Computed values

We ran r2SCAN on FeNiC2O6 (space group R-3, rhombohedral) (remark: doubtful: it includes the strain energy of another functional's geometry) and found that its ΔH_mix relative to FeCO3 (R-3c) and NiCO3 (R-3c) is -0.279 meV/atom.
When ScInAlGaO6 (space group R3) is calculated with PBE0, the calculated band gap is 5.7 eV.
When a CoAg(110) slab (space group P4/nmm, tetragonal) (film thickness 5.8 Å) is calculated with EAM (force field), the surface formation energy is 1.3 J/m².
When a LaSi2TaO8(100) slab (space group I-4m2, tetragonal) (film thickness 6.9 Å) is calculated with PBE, the conduction band minimum below the vacuum level is 4.1 eV.
When a two-dimensional structure of Hf2ZrS6 (space group C2/m, monoclinic) (1-layer) is calculated with LDA, the conduction band minimum below the vacuum level is 5.5 eV.
We ran rev-vdW-DF2 on a two-dimensional structure of PbBr2 (space group P-3m1, trigonal) (3 ML) and found that its conduction band minimum below the vacuum level is 4.5 eV.
We ran r2SCAN on ordered Si0.5Sn0.375Ge0.125 (space group Pm-3m, cubic) and found that its electronic DOS in a window of about ±0.4 eV centered on the Fermi energy is 0.576 states/eV per atom and its highest Gamma-point phonon wavenumber of the calculated cell is 256.1 cm^-1.
When 2H-TaS2 is calculated with rev-vdW-DF2 (remark: doubtful), the electronic DOS in a window of about ±0.4 eV centered on the Fermi energy is 0.612 states/eV per atom.
We ran SCAN on Ta_Mo in Na2MoO4 (space group Fd-3m, cubic) (substitution level 1/8) and found that its calculated widest band gap in the vicinity of the Fermi level is 4.554 eV and its calculated HOMO-LUMO energy gap ΔE_HL is 0.000 eV. Measurements on undoped Na2MoO4 (Fd-3m) find an optical gap of 4.57 eV (absorption edge from [F(R)hv]^2 plot, UV-Vis diffuse reflectance).
We ran PBE on MoCrSi2 (space group P21, monoclinic) (remark: doubtful: it includes the strain energy of another functional's geometry) and found that its formation energy is -0.3 eV/atom.
We ran r2SCAN+rVV10 on a two-dimensional structure of I-Cu2WS4 (space group I-42m, tetragonal) (4 ML) and found that its ionization potential (IP) is 5.9 eV.
We ran PBEsol on Rh2Sn (space group Pnma, orthorhombic) and found that its electronic DOS in a window of about ±0.4 eV centered on the Fermi energy is 0.729 states/eV per atom.
When NbB2 (space group Cmmm, orthorhombic) is calculated with r2SCAN, the electronic DOS in a window of about ±0.4 eV centered on the Fermi energy is 0.309 states/eV per atom.
When Cd substituting for Al (site 2 of 2) in InAlN2 (space group P3m1) (1 in 8) is calculated with PBEsol (remark: doubtful: the moment doesn't fit the electron count, so bands are partly filled on this k-mesh), the net μ_spin per cell is 0.664 μ_B and the highest spin magnetic moment among all atomic sites is 0.144 μ_B.
We ran rSCAN on Al2Ga2As3Sb (space group Pmm2) (remark: doubtful) and found that its hole effective mass (harmonic mean over directions) is 0.177 m_0.
When a Ga2AlAs3(010) slab (space group Imm2, orthorhombic) (film thickness 6.0 Å) is calculated with SevenNet-0 (machine-learned potential), the surface formation energy is 0.5 J/m².
We ran r2SCAN+D3(BJ) on the (10-10) surface of wurtzite MgSe (space group P63mc) (14.6 Å film) and found that its conduction band minimum below the vacuum level is 3.3 eV.
When NaScNCl (space group R3m, rhombohedral) is calculated with HSEsol, the calculated widest band gap in the vicinity of the Fermi level is 4.703 eV and the calculated HOMO-LUMO energy gap ΔE_HL is 4.703 eV.
When B6As2PSb3 (space group P31m, trigonal) is calculated with PBE, the bulk modulus B_0 is 115 GPa.
When V_O^{0} (site 3 of 4) in CaGa4O7 (space group C2/c, monoclinic) (24-atom cell, μ_i = μ_i(pure element)) is calculated with r2SCAN, the formation enthalpy is 4.6 eV.
We ran PBE on a HfTa3(010) slab (space group Cmmm, orthorhombic) (film thickness 4.7 Å) (remark: doubtful: it includes the strain energy of another functional's geometry) and found that its surface formation energy is 2.1 J/m².
We ran PBEsol on InGa2Al2As5 (space group I-4m2, tetragonal) and found that its bulk modulus B_0 is 67 GPa.
When CaZrO3 (space group I4/mcm, tetragonal) is calculated with LDA (remark: doubtful), the hole effective mass (harmonic mean over directions) is 0.818 m_0.
When an ordered W0.6Mo0.4(100) slab (space group C2/m, monoclinic) (film thickness 6.4 Å) is calculated with revPBE (remark: doubtful: it includes the strain energy of another functional's geometry), the surface formation energy is 3.4 J/m².